Simulation summary

| crystal | theory | remark | intrinsic thermopower at room temperature [uV/K] | intrinsic thermopower at 600 K [uV/K] | intrinsic thermopower at 900 K [uV/K] |
|---|---|---|---|---|---|
| Ni3Ti-type TiPt<sub>3</sub> | r2SCAN with spin–orbit coupling | The undoped crystal's own electrons and holes change the coefficient by 10 μV/K or more up to 10²¹ per cm³ at 300 K, up to 10²¹ at 600 K and up to 10²¹ at 900 K, and the second set's often at heavier doping and lower temperature too. Those values, of which some even have their sign reversed, hang on the overlap, and on giving electrons and holes the same relaxation time. HSE06 gives these bands no gap | -8 | 23 | 42 |